Simulation summary

Ti3Bi (space group Pm-3n, No. 223); r²SCAN; shortest Ti–Ti distance: 2.66 angstrom; closest Ti–Bi contact distance: 2.97 angstrom
C7H7CuNO6 (space group C2/c, No. 15); r2SCAN+rVV10; closest H–O contact distance: 0.99 angstrom; closest H–C contact distance: 1.08 angstrom; closest C–O contact distance: 1.25 angstrom; closest N–C contact distance: 1.34 angstrom; shortest C–C distance: 1.39 angstrom; closest Cu–O contact distance: 1.93 angstrom